[r²SCAN] BaAuZnGa2 (I-4m2, no. 119), (1 0 0) face, 4.6 Å slab: work function φ = 3.3 eV
[HSE06] clinopyroxene magnesium metagermanate, Au_{Mg} center (site 1 of 2), on 1 of 8 sublattice sites: computed energy of the lowest unoccupied state relative to the highest occupied state = 1.962 eV, total spin magnetic moment of the cell = 1 μ_B, largest atomic spin magnetic moment = 0.584 μ_B
[r²SCAN] Pt3Sn (P6_3/mmc, no. 194), (0001) face, 4.6 Å slab: γ_surf = 1.2 J m⁻²
[MS0] tantalum nitride (TaN) (I4_1md, no. 109), (1 1 0) face, 17.4 Å slab: CBM depth below vacuum = 2.6 eV
[HLE17] PbCdSeTe (P1, no. 1), Sn_{Pb} center (next to 3 Se), on 1 of 9 sublattice sites: computed max. energy gap near EF = 0.749 eV, computed energy of the lowest unoccupied state relative to the highest occupied state = 0.749 eV
[r²SCAN+SOC] Ti3Rh (Cmcm, no. 63) (remark: doubtful: it includes the strain energy of another functional's geometry): ΔEf = -0.5 eV atom⁻¹
[PBEsol] NaLiTeF6 (P312, no. 149) (remark: doubtful): avg. NN distance rNN = 2.116 Å, a = 5.575 Å
[vdW-DF2] Pt3NiO8 (R-3m, no. 166) (remark: doubtful): effective mass of electrons = 2.34 m₀
[PBEsol] LaY4Bi4Sb (Immm, no. 71): ΔEf = -1.0 eV atom⁻¹
[HSE06] La3RhAg2In3 (P31m, no. 157), Zn_{In} center, on 1 of 9 sublattice sites: electronic DOS in a window of about ±0.4 eV centered on the Fermi energy = 0.733 states/eV per atom
[TPSS] strontium carbonate (SrCO3) (P2_1/m, no. 11), (0 1 0) face, 5.1 Å slab (remark: doubtful: it includes the strain energy of another functional's geometry): γ_surf = 0.6 J m⁻²
[PBEsol] CdB2GeO6 (R-3, no. 148), Si_{B} center, on 1 of 8 sublattice sites: computed max. energy gap near EF = 2.881 eV, computed energy of the lowest unoccupied state relative to the highest occupied state = 0.000 eV